Calculated properties

| Compound | Symmetry | Method | Remark | Mixing energy relative to BaLa₂Co and BaLa₂Cu in the P3̄m1 structure [meV atom⁻¹] |
|---|---|---|---|---|
| trigonal Ba₃CoCu₂La₆ | P3̄1m | PET-OMat-S (machine-learned potential) | doubtful: the cell and its end members may not have kept one structure | -15.58 |
| trigonal Ba₃Co₂CuLa₆ | P3̄1m | HSE06 | doubtful: the cell and its end members may not have kept one structure | -33.82 |